crystal & system & method & remark & result \\
\hline
Si(100)-(2×1), with one H on each dimer atom, after adding 5.1 HF per nm² & one impact of a neutral 25 eV Ar atom, incident along the normal, aimed at a point 0.1 Å from the highest Si atom, on a line that passes 1.17 Å from H 1.0 Å above the top and 1.29 Å from H 0.5 Å above the top, slab at 0 K, at the moment of the greatest force on the projectile & r²SCAN molecular dynamics & one trajectory, not a mean & force on the incident particle 34.2 eV/Å; separation between the projectile and its nearest Si neighbour 1.55 Å; depth z of the projectile (z = 0 at the topmost host atom, z > 0 below) -1.30 Å; projectile kinetic energy 7.34 eV \\
hydroxylated m-HfO$_{2}$(-111) slab, 2.3 OH nm⁻² terminal and 2.3 OH nm⁻² bridging & one impact of a neutral 25 eV Ar atom, along the normal, straight-in line passing 0.89 Å from O (z = −1.8 Å) and 1.97 Å from O (z = −1.3 Å), z from the top, slab at 0 K, when the projectile feels its largest force & r²SCAN molecular dynamics & one trajectory, not a mean & force on the incident particle 28.1 eV/Å; separation between the projectile and its nearest Hf neighbour 1.84 Å; depth z of the projectile (z = 0 at the topmost host atom, z > 0 below) 0.90 Å \\